DFT-PBE predicts that the potassium lanthanum titanium oxide KLaTi2O6 in Fm-3m, cubic has a volume of 12.2 Å³/atom.
LAK gives NbWS2Te2 in P-6m2 a density of states within about 0.2 eV of the Fermi level of 0.784 states/eV per atom.